Computed values

Compound, Space group, Case, Method, Remark, Result
Al5As3Sb2, Imm2, +3% biaxial strain in the (001) plane, DFT-r2SCAN, -, energy relative to the unstrained structure 14.06 meV/atom; ⟨σ∥⟩ (tension positive) 2.866 GPa
ZnTi4, No. 139, "(100) biaxial strain, ε = -1.2%", MACE-MPA-0 (machine-learned potential), -, energy relative to the unstrained structure 3.063 meV/atom; ⟨σ∥⟩ (tension positive) -2.484 GPa
r-BN, -, under uniaxial strain of -3% in the [11-20] direction, rev-vdW-DF2, -, energy relative to the unstrained structure 22.21 meV/atom; uniaxial stress σ (positive in tension) -27.14 GPa
CdAuNiSr, No. 160, "(11-20) biaxial strain, ε = +4.5%", DFT-r2SCAN, doubtful, energy relative to the unstrained structure 18.31 meV/atom